amorphous phase of In-Ga-Zn-O with 1:3:6 cation stoichiometry, O atom (bonded to 2 In and 2 Zn at 1.98 to 2.33 Å), no defects, quench #5 by LAK on r2SCAN geometries (remark: such values missed their lab check; a learned potential made the glass) → ¹⁷O quadrupolar coupling constant C_Q 3.61 MHz
amorphous phase of In-Ga-Zn-O with 2:1:3 cation stoichiometry, O atom (bonded to 2 In, 1 Ga and 1 Zn at 1.87 to 2.43 Å), no defects, quench #6 by LAK on r2SCAN geometries (remark: such values missed their lab check; a learned potential made the glass) → ¹⁷O quadrupolar coupling constant C_Q -3.19 MHz
amorphous ternary oxide containing indium and zinc in a mole ratio of 1 to 5, O atom (bonded to 4 Zn at 1.97 to 2.00 Å), no defects, quench #5 by r2SCAN with semicore states (remark: such values missed their lab check; a learned potential made the glass; the sign means little, as η is near 1) → ¹⁷O quadrupolar coupling constant C_Q 2.13 MHz
amorphous In-Ga-Zn oxide (In:Ga:Zn = 2:1:2), O atom (bonded to 1 Ga and 2 Zn; 1.93 Å from the defect) at an O vacancy (charge +2; the missing O was bonded to 1 In and 3 Zn; nearest metals Zn at 1.9 Å, Zn at 2.4 Å, Zn at 2.4 Å, In at 2.6 Å and Zn at 3.1 Å) by HSE06 on r2SCAN geometries (remark: such values missed their lab check; a learned potential made the glass) → ¹⁷O quadrupolar coupling constant C_Q 4.38 MHz
amorphous In-Ga oxide (In:Ga = 1:2), O atom (bonded to 1 In and 2 Ga at 1.88 to 2.26 Å), defect-free, quenched sample 7 by r2SCAN with semicore states (remark: such values missed their lab check; a learned potential made the glass; the sign means little, as η is near 1) → ¹⁷O quadrupolar coupling constant C_Q -4.36 MHz
amorphous ternary oxide containing gallium and zinc in a mole ratio of 1 to 1, O atom (bonded to 2 Ga and 2 Zn; 3.50 Å from the defect) at interstitial H (charge -1; as a hydroxyl; nearest metals Zn at 2.3 Å, Zn at 2.5 Å, Zn at 2.6 Å, Zn at 2.6 Å and Ga at 2.8 Å) by HSE06 on r2SCAN geometries (remark: such values missed their lab check; a learned potential made the glass; metals trap two of the electrons) → ¹⁷O quadrupolar coupling constant C_Q 3.54 MHz
InGaZnO4 in the amorphous state, O atom (bonded to 1 In and 2 Ga; 3.38 Å from the defect) at an O vacancy (charge +2; the missing O was bonded to 2 Ga and 1 Zn; nearest metals Zn at 2.1 Å, Ga at 2.4 Å, Zn at 2.9 Å, Ga at 2.9 Å and In at 3.1 Å) by r2SCAN meta-GGA (remark: such values missed their lab check; a learned potential made the glass) → ¹⁷O quadrupolar coupling constant C_Q 5.51 MHz, ηQ 0.42
amorphous ternary oxide containing indium and zinc in a mole ratio of 1 to 2, O atom (bonded to 2 In and 1 Zn at 1.98 to 2.08 Å), no defects, quench #6 by r2SCAN with semicore states (remark: such values missed their lab check; a learned potential made the glass) → ¹⁷O quadrupolar coupling constant C_Q -4.04 MHz
amorphous In-Zn oxide (In:Zn = 2:1), O atom (bonded to 2 In and 2 Zn at 1.89 to 2.21 Å), defect-free, quenched sample 4 by r2SCAN with semicore states (remark: such values missed their lab check; a learned potential made the glass) → ¹⁷O quadrupolar coupling constant C_Q -2.01 MHz
amorphous In-Ga-Zn oxide (In:Ga:Zn = 2:3:1), O atom (bonded to 1 In, 2 Ga and 1 Zn; to 1 In and 3 Ga without the defect; 2.70 Å from the defect) at interstitial H (charge -1; as a hydroxyl; nearest metals In at 2.6 Å, Ga at 2.8 Å, In at 2.9 Å, Ga at 3.0 Å and In at 3.1 Å) by r2SCAN meta-GGA (remark: such values missed their lab check; a learned potential made the glass; metals trap two of the electrons, and in HSE06 such forms are almost never as stable as charge +1; includes a lasting rearrangement of the glass) → ¹⁷O quadrupolar coupling constant C_Q 5.63 MHz, ηQ 0.49
amorphous ternary oxide containing indium and zinc in a mole ratio of 5 to 1, O atom (bonded to 3 In; 3.37 Å from the defect) at an O vacancy (charge 0; the missing O was bonded to 3 In; nearest metals In at 1.5 Å, In at 1.9 Å, In at 2.7 Å, In at 2.8 Å and Zn at 2.9 Å) by r2SCAN meta-GGA (remark: such values missed their lab check; a learned potential made the glass) → ¹⁷O quadrupolar coupling constant C_Q 4.88 MHz, ηQ 0.42
Ga2O3 in the amorphous state, O atom (bonded to 3 Ga; 2.31 Å from the defect) at an O vacancy (charge +2; the missing O was bonded to 3 Ga; nearest metals Ga at 2.3 Å, Ga at 2.3 Å, Ga at 2.5 Å, Ga at 3.1 Å and Ga at 3.1 Å) by r2SCAN meta-GGA (remark: such values missed their lab check; a learned potential made the glass) → ¹⁷O quadrupolar coupling constant C_Q 6.87 MHz, ηQ 0.45
amorphous ternary oxide containing indium and gallium in a mole ratio of 1 to 5, O atom (bonded to 1 In and 2 Ga; 3.80 Å from the defect) at an O vacancy holding one H (charge -1; as H on metal; the missing O was bonded to 1 In and 2 Ga; nearest metals Ga at 1.8 Å, In at 2.1 Å, Ga at 2.1 Å, Ga at 3.4 Å and Ga at 3.6 Å) by r2SCAN meta-GGA (remark: such values missed their lab check; a learned potential made the glass; metals trap two of the electrons, and in HSE06 such forms are almost never as stable as charge +1) → ¹⁷O quadrupolar coupling constant C_Q 5.33 MHz, ηQ 0.45
amorphous In-Ga-Zn oxide (In:Ga:Zn = 3:2:1), O atom (bonded to 2 In and 1 Zn at 1.94 to 2.08 Å), defect-free, quenched sample 4 by r2SCAN with semicore states (remark: such values missed their lab check; a learned potential made the glass) → ¹⁷O quadrupolar coupling constant C_Q 5.80 MHz
amorphous ternary oxide containing gallium and zinc in a mole ratio of 2 to 1, O atom (bonded to 3 Ga and 1 Zn; 3.02 Å from the defect) at an O vacancy (charge 0; the missing O was bonded to 3 Ga; nearest metals Ga at 1.5 Å, Ga at 1.9 Å, Ga at 2.2 Å, Ga at 3.1 Å and Zn at 3.4 Å) by LAK on r2SCAN geometries (remark: such values missed their lab check; a learned potential made the glass; includes a lasting rearrangement of the glass) → ¹⁷O quadrupolar coupling constant C_Q -1.94 MHz
amorphous ternary oxide containing indium and zinc in a mole ratio of 1 to 1, O atom (bonded to 3 In and 1 Zn; 3.11 Å from the defect) at interstitial H (charge -1; as H on metal; nearest metals In at 1.9 Å, In at 2.0 Å, In at 2.6 Å, In at 3.2 Å and In at 3.5 Å) by HSE06 on r2SCAN geometries (remark: such values missed their lab check; a learned potential made the glass; usually not the lowest form at this charge) → ¹⁷O quadrupolar coupling constant C_Q -3.05 MHz
amorphous In-Ga-Zn oxide (In:Ga:Zn = 1:1:2), O atom (bonded to 2 Ga and 1 Zn at 1.85 to 1.90 Å), defect-free, quenched sample 7 by LAK on r2SCAN geometries (remark: such values missed their lab check; a learned potential made the glass) → ¹⁷O quadrupolar coupling constant C_Q 5.02 MHz
amorphous ternary oxide containing indium and gallium in a mole ratio of 1 to 1, O atom (bonded to 3 Ga; 2.38 Å from the defect) at an O vacancy with one H 3.2 Å away (charge -1; as H on metal; the missing O was bonded to 1 In and 2 Ga; the metals nearest to the vacant site are In at 1.7 Å, Ga at 1.7 Å, Ga at 2.2 Å, Ga at 2.6 Å and Ga at 3.5 Å) by r2SCAN meta-GGA (remark: such values missed their lab check; a learned potential made the glass; metals trap two of the electrons, and in HSE06 such forms are almost never as stable as charge +1; includes a lasting rearrangement of the glass) → ¹⁷O quadrupolar coupling constant C_Q 5.68 MHz, ηQ 0.40
amorphous ternary oxide containing gallium and zinc in a mole ratio of 1 to 5, O atom (bonded to 1 Ga and 3 Zn at 1.88 to 2.12 Å), no defects, quench #3 by LAK on r2SCAN geometries (remark: such values missed their lab check; a learned potential made the glass; the sign means little, as η is near 1) → ¹⁷O quadrupolar coupling constant C_Q -2.34 MHz
amorphous phase of In-Ga-Zn-O with 1:4:1 cation stoichiometry, O atom (bonded to 1 In, 1 Ga and 1 Zn; 3.15 Å from the defect) at interstitial H (charge -1; as H on metal; nearest metals Ga at 1.6 Å, Zn at 2.7 Å, Ga at 3.1 Å, Ga at 3.2 Å and Zn at 3.3 Å) by HSE06 on r2SCAN geometries (remark: such values missed their lab check; a learned potential made the glass; usually not the lowest form at this charge) → ¹⁷O quadrupolar coupling constant C_Q 4.93 MHz
amorphous ternary oxide containing indium and gallium in a mole ratio of 3 to 1, O atom (bonded to 2 In and 1 Ga; to 3 In and 1 Ga without the defect; 3.36 Å from the defect) at interstitial H (charge +1; as a hydroxyl; nearest metals In at 2.7 Å, In at 2.7 Å, In at 2.8 Å, In at 2.9 Å and In at 3.0 Å) by r2SCAN meta-GGA (remark: such values missed their lab check; a learned potential made the glass; includes a lasting rearrangement of the glass) → ¹⁷O quadrupolar coupling constant C_Q 3.65 MHz, ηQ 0.78
amorphous phase of In-Ga-Zn-O with 5:1:6 cation stoichiometry, O atom (bonded to 1 In, 1 Ga and 2 Zn; 2.51 Å from the defect) at an O vacancy holding one H (charge -1; as H on metal; the missing O was bonded to 2 In and 2 Zn; nearest metals Zn at 1.8 Å, In at 1.9 Å, In at 1.9 Å, Zn at 2.5 Å and Zn at 3.1 Å) by r2SCAN meta-GGA (remark: such values missed their lab check; a learned potential made the glass; the structure isn't a minimum in HSE06; metals trap two of the electrons, and in HSE06 such forms are almost never as stable as charge +1) → ¹⁷O quadrupolar coupling constant C_Q -2.41 MHz, ηQ 0.31
amorphous phase of In-Ga-Zn-O with 10:1:1 cation stoichiometry, O atom (bonded to 1 In, 1 Ga and 1 Zn; 3.82 Å from the defect) at an O vacancy with one H 2.3 Å away (charge -1; as H on metal; the missing O was bonded to 3 In; the metals nearest to the vacant site are In at 1.5 Å, In at 1.9 Å, In at 2.3 Å, In at 3.1 Å and In at 3.5 Å) by HSE06 on r2SCAN geometries (remark: such values missed their lab check; a learned potential made the glass; it may ionize in a larger cell; metals trap two of the electrons, and in HSE06 such forms are almost never as stable as charge +1) → ¹⁷O quadrupolar coupling constant C_Q 5.22 MHz
amorphous In-Ga-Zn oxide (In:Ga:Zn = 3:1:2), O atom (bonded to 1 In, 1 Ga and 1 Zn; 2.93 Å from the defect) at an O vacancy with one H 4.4 Å away (charge -1; as H on metal; the missing O was bonded to 3 In; the metals nearest to the vacant site are In at 1.5 Å, In at 2.2 Å, Ga at 2.5 Å, In at 2.7 Å and In at 3.5 Å) by r2SCAN meta-GGA (remark: such values missed their lab check; a learned potential made the glass; it may ionize in a larger cell; metals trap two of the electrons, and in HSE06 such forms are almost never as stable as charge +1; includes a lasting rearrangement of the glass; the sign means little, as η is near 1) → ¹⁷O quadrupolar coupling constant C_Q -3.57 MHz, ηQ 0.92